monoclinic CsSbO2 (space group #15) / r²SCAN+rVV10 / self-trapping energy EST of a hole 0.37 eV / energy of the self-trapped hole level above the valence band maximum 1.04 eV
trigonal GeSi3O8 (space group #154) / r²SCAN / self-trapping energy EST of a hole 0.75 eV / energy of the self-trapped hole level above the valence band maximum 2.19 eV
β-Li2TiO3 / r²SCAN / self-trapping energy EST of a hole 0.55 eV / energy of the self-trapped hole level above the valence band maximum 2.04 eV
trirutile Li2GeF6 / r²SCAN / self-trapping energy EST of a hole 1.67 eV / energy of the self-trapped hole level above the valence band maximum 4.30 eV
LiInO2 (space group R-3m) / r²SCAN / self-trapping energy EST of a hole 0.52 eV / energy of the self-trapped hole level above the valence band maximum 1.54 eV
cubic CsAlO2 (space group #227) / r²SCAN / self-trapping energy EST of a hole 0.37 eV / energy of the self-trapped hole level above the valence band maximum 0.97 eV
ZnGa2O4 spinel / r²SCAN / self-trapping energy EST of a hole 0.20 eV / energy of the self-trapped hole level above the valence band maximum 0.94 eV
orthorhombic CsPbTeF7 (space group #31) / r²SCAN / self-trapping energy EST of a hole 1.30 eV / energy of the self-trapped hole level above the valence band maximum 2.99 eV / energy barrier for small-polaron hopping of holes 0.27 eV
double perovskite Sr2AlNbO6 / r²SCAN / self-trapping energy EST of a hole 0.22 eV / energy of the self-trapped hole level above the valence band maximum 1.07 eV
Cs3ScICl5 (space group C2/c) / r²SCAN+rVV10 / self-trapping energy EST of a hole 0.97 eV / energy of the self-trapped hole level above the valence band maximum 2.14 eV
zircon-type ScPO4 (space group #141) / r²SCAN / self-trapping energy EST of a hole 0.40 eV / energy of the self-trapped hole level above the valence band maximum 1.36 eV
NaYO2 (space group R-3m) / r²SCAN / self-trapping energy EST of a hole 0.56 eV / energy of the self-trapped hole level above the valence band maximum 1.61 eV